Crystal; Space group; Functional; Cell volume per atom [Å^3/atom]
ordered Ag3Ga0.25Al0.75; P4/mmm, no. 123; r²SCAN; 17